Calculated properties

We ran transition-state theory on rev-vdW-DF2//r2SCAN+rVV10 on the reaction O-H* + MoO2Cl2 → O-MoOCl2(OH)* on amorphous InGaZnO$_{4}$ surface bearing 6.9 OH groups per nm² (surface cell area 1.16 nm², p = 10 Pa) (remark: this method missed its lab check on sticking probabilities; a lower path may exist; one patch of a glass that a learned potential made; the adsorbed molecule has a nearly broken bond; the slab has a lower form; with estimated vibrations) and found that its decadic logarithm of the rate coefficient in s⁻¹ for reaction out of the adsorbed state at 250 °C is 6.9.
We ran DFT-HSE06 on chromium atom replacing tellurium in a free-standing 2H-MoTe$_{2}$ monolayer (remark: such values missed their lab check) and found that its (0/+) level relative to the valence band maximum is 0.21 eV, its (0/+) level's depth below the conduction band minimum is 1.36 eV, its ε(+1/0) vs. vacuum is -5.00 eV, its (-/0) level relative to the valence band maximum is 0.83 eV, its (-/0) level's depth below the conduction band minimum is 0.74 eV and its ε(0/-1) vs. vacuum is -4.39 eV.
We ran ωB97X-D3(BJ) on the transition state of the gas-phase reaction Hf(MeCp)2(CH3)2 + SiH3OH → Hf(OSiH3)(MeCp)(CH3)2 + MeCpH (singlet path; second reactant: a molecular model of a lone silanol, in its smallest model; surface modeled: silica; MeCpH: 1-methylcyclopentadiene) and found that its interatomic distance R(H-C) of the incipient bond is 1.38 Å and its MBO(H···C) for the bond being formed is 0.49.
We ran DFT-HSE06 on the N_O defect in a-In-Ga-Zn-O with a cation ratio of In:Ga:Zn = 2:2:1 (½N$_{2}$ and ½O$_{2}$ reservoirs, electron chemical potential at the CBM, O site with Ga/Zn/In bonds of 1.84/2.02/2.09 Å in the defect-free cell) (remark: a learned potential made the glass; not checked against measurements, and a related check on crystals missed; one site in one model) and found that its formation energy at charge +1 is 5.48 eV and its formation energy at charge -1 is 4.23 eV.
We ran r2SCAN+rVV10//rev-vdW-DF2 on the surface reaction CH$_{3}$C_ads → CH$_{3}$_ads + C$_{ads}$ over Co(0001) (remark: not checked against measurements) and found that its ΔE$_{r}$ (each adsorbed species calculated separately) is 0.80 eV.
We ran PBE0-D3(BJ) on the gas-phase reaction Co(OAc)2 → Co(OAc) + OAc and found that its Co-O bond distance to the departing ligand in the reactant complex is 2.007 Å, its sum of Wiberg-Mayer bond orders to the leaving ligand is 0.58, its q$_{Bader}$(leaving ligand) in the reactant is -0.68 e and its electronic dissociation energy with fragments kept at their geometries in the reactant is 486 kJ mol⁻¹.
When the reaction AsH3(g) → AsH2* + H* (dissociative adsorption) at the two atoms of one dimer (bare Ge and bare Ge) on clean Ge$_{0.875}$Sn$_{0.125}$(001)-(2×1) surface, pseudomorphically strained to Ge (−1.9% strain) (2.56 nm² supercell) is calculated with rev-vdW-DF2//r2SCAN+rVV10 (remark: r2SCAN+rVV10 missed its lab check on barriers; one random arrangement of the alloy), the activation energy from the adsorbed state is 0.74 eV, the E$_{TS}$ relative to separated reactants is 0.15 eV and the reverse activation energy is 1.49 eV.
We ran RPBE on PBEsol geometries on substitutional Ag solute on the Ru site at the core of a basal-slip ⟨a⟩ edge dislocation in Ru (P6$_{3}$/mmc) (1/3⟨11-20⟩(0001) slip system, line direction ξ = ⟨1-100⟩, 1 defect per 9.3 Å of line length) (remark: the same calculation in r2SCAN missed its lab check in other metals) and found that its defect–dislocation interaction energy, with attraction counted as positive is 1.58 eV.
We ran DFT-HSE06 on the Y$_\text{Al}$ defect in α-AlF$_{3}$ and found that its d$_{NN}$(Y–F) at q = +1 is 2.07 Å, its displacement of Y from the lattice site in charge state +1 is 0.07 Å, its d$_{NN}$(Y–F) at q = 0 is 2.09 Å and its displacement of Y from the lattice site in charge state 0 is 0.00 Å.
When cyclo[CH(SiH$_{2}$)CHCHCHCH]/CsCl-type RuSi(110) (Ru/Si termination) is calculated with rev-vdW-DF2 (remark: this method missed its lab check), the ΔE$_{f}$ (vs. SiH$_{4}$(g), CH$_{4}$(g), H$_{2}$(g)) is 3.70 eV.
We ran PBEsol on r2SCAN+rVV10 geometries on a substrate-free film of 5 cation planes cut parallel to (110) from a halite-type ZnO crystal (Fm-3m) (adsorbate-free) (remark: not checked against measurements) and found that its energy of the crystal that it was cut from relative to the bulk wurtzite (P63mc) phase is 226.5 meV per cation.
When HN(CH$_{3}$)$_{2}$ adsorbate on the silicon-terminated (111) face of TiSi$_{2}$ in the C54 structure is calculated with optB88-vdW//rev-vdW-DF2 (remark: the same calculation in rev-vdW-DF2 missed its lab check on binding energies), the ΔG$_{ads}$ (harmonic approximation, 200 °C, 10 Pa) is 0.27 eV, the ΔG$_{ads}$ (harmonic approximation, 300 °C, 10 Pa) is 0.52 eV and the ΔG$_{ads}$ (harmonic approximation, 400 °C, 10 Pa) is 0.76 eV.